mTASK run on Mg2Si (P-62m) finished: electronic density of states near the Fermi level (within about 0.2 eV) = 0.091 states/eV per atom
rev-vdW-DF2 run on ZnInGa (001) (C2/m), film thickness 6.0 Å (remark: doubtful) finished: electronic density of states near the Fermi level (within about 0.2 eV) = 0.388 states/eV per atom
LDA run on CaCu2Si (10-10) (R-3m), film thickness 7.1 Å finished: electronic density of states near the Fermi level (within about 0.2 eV) = 0.321 states/eV per atom
MS0 run on LaRhIn (P-62m) finished: electronic density of states near the Fermi level (within about 0.2 eV) = 0.715 states/eV per atom